Relaxed structures from a DFT study of an ordered monolayer of the phosphonic acid C8H19O3P (R-PO(OH)2 → RPO3H* + H*, R = octyl, H* on a surface anion) on bare β-Ga2O3(010)

They can include metastable forms, forms that only their symmetry keeps from distorting, and reference structures, such as a clean host or a free molecule. Many lattices were held, and may come from another functional. Learned potentials proposed many of the starting structures, and made any amorphous part.

A slab (8 C, 24 Ga, 19 H, 39 O and 1 P atoms), relaxed in rev-vdW-DF2 with the first 20 atoms held:
91
Lattice="2.8843 11.8541 0 -5.7975 0 0 0 0 42" pbc="T T F"
O -4.342 0.069 1.014
O -4.298 3.641 1.036
O -1.664 3.983 1
O -1.263 7.878 1
O 1.372 8.219 1.035
O 1.416 11.791 1.014
Ga -4.383 1.8 1.404
Ga -0.049 4.481 1.366
Ga -2.877 7.38 1.366
Ga 1.456 10.06 1.404
Ga -1.458 0.983 2.488
Ga -2.792 4.064 2.471
Ga -0.135 7.796 2.471
Ga -1.469 10.877 2.488
O 0.099 5.854 2.574
O -3.025 6.006 2.574
O 0.068 2.008 2.723
O -2.979 2.07 2.684
O 0.053 9.79 2.684
O -2.995 9.852 2.723
O -4.219 3.859 4.144
O -1.605 4.041 4.074
O -1.313 7.822 4.078
O 1.302 8.001 4.148
O -1.501 0.042 4.162
Ga 0.016 4.908 4.211
Ga -2.933 6.954 4.21
O -1.429 11.822 4.151
Ga -4.474 1.88 4.258
Ga 1.546 9.981 4.27
Ga -2.774 4.035 5.589
Ga -0.138 7.83 5.598
O -3.029 2.032 5.741
O -2.969 5.941 5.731
O 0.047 5.92 5.73
O 0.11 9.832 5.741
Ga -1.466 10.854 5.735
Ga -1.458 0.99 5.763
O 0.15 1.884 5.789
O -3.091 9.995 5.809
O -1.517 3.941 7.114
O -1.397 7.909 7.105
O -4.256 3.895 7.152
O 1.309 7.967 7.164
Ga -4.411 1.911 7.293
O -1.504 0.068 7.431
Ga 0.004 4.983 7.365
Ga -2.936 6.909 7.356
Ga 1.492 9.955 7.353
O -1.392 11.816 7.366
Ga -2.831 4.136 8.462
Ga -0.115 7.748 8.493
O 0.108 2.155 8.792
O -3.013 2.296 8.842
O -2.977 9.641 8.751
O 0.075 9.603 8.829
Ga -1.525 1.204 8.928
O -2.949 5.879 8.868
O -0.023 5.991 8.892
Ga -1.423 10.685 8.862
H -5.135 1.884 9.564
H -3.355 9.641 9.718
O -1.797 11.781 10.327
O -1.345 0.516 10.628
H -2.413 7.163 10.833
H -3.752 4.97 11.151
H 0.139 7.195 11.178
O 2.358 10.019 11.235
P 2.709 11.484 11.219
H -1.233 5.042 11.321
H -4.916 2.597 11.449
H -0.627 8.76 11.611
H -2.469 2.825 11.729
C -1.946 7.014 11.821
C -0.574 7.689 11.866
C -3.241 4.818 12.123
C -1.875 5.511 12.094
H -3.505 0.654 12.429
C -4.481 2.585 12.467
C -3.142 3.327 12.452
H -2.62 7.499 12.551
C -5.592 0.274 12.874
H -3.887 5.315 12.873
H -0.121 7.62 12.87
C -4.329 1.147 12.973
H 0.59 3.127 13.102
H -1.362 5.337 13.062
H -0.688 0.812 13.234
H -2.658 3.211 13.442
H -2.597 11.226 13.497
H -4.028 1.185 14.035

A slab (8 C, 24 Ga, 19 H, 39 O and 1 P atoms), relaxed in rev-vdW-DF2 with the first 20 atoms held:
91
Lattice="2.8843 11.8541 0 -5.7975 0 0 0 0 42" pbc="T T F"
O -4.342 0.069 1.014
O -4.298 3.641 1.036
O -1.664 3.983 1
O -1.263 7.878 1
O 1.372 8.219 1.035
O 1.416 11.791 1.014
Ga -4.383 1.8 1.404
Ga -0.049 4.481 1.366
Ga -2.877 7.38 1.366
Ga 1.456 10.06 1.404
Ga -1.458 0.983 2.488
Ga -2.792 4.064 2.471
Ga -0.135 7.796 2.471
Ga -1.469 10.877 2.488
O 0.099 5.854 2.574
O -3.025 6.006 2.574
O 0.068 2.008 2.723
O -2.979 2.07 2.684
O 0.053 9.79 2.684
O -2.995 9.852 2.723
O -4.221 3.867 4.146
O -1.603 4.046 4.074
O -1.319 7.815 4.082
O 1.298 7.993 4.149
O -1.498 0.035 4.153
Ga 0.015 4.916 4.212
Ga -2.938 6.946 4.218
O -1.429 11.824 4.15
Ga -4.477 1.885 4.264
Ga 1.551 9.973 4.266
Ga -2.771 4.027 5.589
Ga -0.15 7.836 5.604
Ga -1.464 1.007 5.734
O -3.036 2.044 5.731
O -2.968 5.932 5.744
O 0.05 5.932 5.732
O 0.112 9.816 5.732
Ga -1.461 10.85 5.73
O 0.147 1.895 5.796
O -3.074 9.965 5.8
O -1.516 3.942 7.113
O -1.4 7.918 7.136
O -4.276 3.88 7.181
O 1.346 7.976 7.197
Ga -4.425 1.901 7.319
Ga 1.503 9.959 7.328
O -1.394 11.81 7.347
O -1.526 0.053 7.357
Ga 0.001 4.985 7.36
Ga -2.925 6.885 7.377
Ga -2.83 4.13 8.467
Ga -0.103 7.742 8.512
O -2.99 2.296 8.807
O 0.106 9.591 8.803
Ga -1.555 1.127 8.893
O 0.128 1.972 8.889
O -2.917 5.869 8.901
O 0.009 5.983 8.885
O -3.008 9.871 8.858
Ga -1.342 10.733 8.887
H -5.117 1.582 9.619
H 2.266 10.067 9.672
O -4.155 0.039 10.311
O -1.623 0.099 10.417
H -1.292 7.92 10.606
H 0.349 6.037 11.221
H -3.722 8.091 11.212
P -2.926 0.037 11.356
H -2.569 2.383 11.418
H -4.078 4.033 11.365
H -2.211 5.83 11.402
H -0.756 3.826 11.553
H -2.9 9.634 11.641
H -5.201 1.751 11.721
C -1.594 7.875 11.686
C -2.95 8.554 11.852
C -3.053 1.682 12.118
C -1.584 6.407 12.107
C -0.179 5.811 12.166
H -0.825 8.45 12.226
C -4.544 3.72 12.323
O -0.013 10.74 12.281
C -4.474 2.193 12.425
C -0.16 4.296 12.363
H -3.3 8.468 12.894
H -2.423 1.657 13.022
H 0.396 6.3 12.975
H -3.926 4.18 13.116
H -2.066 6.321 13.101
H -0.66 4.022 13.312
H -4.791 1.855 13.426
